crystal & symmetry & system & functional & result & experimental value \\
\hline
SiS2 & Fdd2 & - & r²SCAN+rVV10 & formation energy from the elements -0.74 eV atom⁻¹ & SiS2 (Ibam): formation enthalpy = -250.6 kJ/mol (298 K) \\
AgTaMoS$_{4}$ & Cmcm, orthorhombic & element: Ag, temperature: 600, vacancies: 0 & PET-MAD corrected by r²SCAN+rVV10, by classical dynamics & log Ag tracer diffusivity (or upper bound) in the defect-free crystal at 600 K -4.44 log₁₀ of cm²/s; log σ$_{ion}$ (or upper bound) for Ag in the ideal lattice from DFT-corrected MLIP MD at T = 600 K 0.27 S/cm; activation energy for Ag diffusion in the perfect crystal from MD with a DFT-corrected potential 0.16 eV & - \\
Cu$_{3}$AsTe$_{4}$ & P6$_{3}$mc, hexagonal & - & DFT-r2SCAN & theoretical density 6.10 g cm⁻³; energy relative to competing phases 18 meV per atom; cohesive energy (E$_{coh}$) 3.01 eV atom⁻¹; DOS at the Fermi level 0.33 per eV per atom & - \\
HfTi$_{2}$Hg$_{4}$ & I4/mmm, tetragonal & - & DFT-r2SCAN & bulk elastic modulus 102 GPa & - \\